C15H12N6O3Zn in P-1 | r²SCAN+rVV10 | N 2p electron count per atom (filled states): 3.6 | occupied N 2p band centre relative to the VBM: -4.56 eV | H 1s electron count per atom (filled states): 0.5 | occupied H 1s band centre relative to the VBM: -5.52 eV
C26H36CoN2O14 in P-1 | r²SCAN+rVV10 shifted to the HSE06 gap | n (λ = 589 nm, E at 10° to a): 1.47 | RI at 589 nm (43° from the c axis): 1.72 | RI at 589 nm (47° from the c axis): 1.78